InMnNiCu [P4/nmm, no. 129], 1 + 1 superlattice by PW91 => density of states within about 0.4 eV of the Fermi energy 0.561 states/eV per atom, DOS spin polarization near EF -28.99 %, highest spin moment of any atom 3.469 μ_B
RuZrPb2O6 [R3m, no. 160] by LDA => magnetic moment 0.20 μB per atom
CdI2, two-dimensional (2D) nanosheet, two layers, turned 180°, I over a deeper I by HSE => ionisation energy 7.15 eV
NiFeB2 [Pmc2_1, no. 26] by SCAN => density of states within about 0.4 eV of the Fermi energy 0.334 states/eV per atom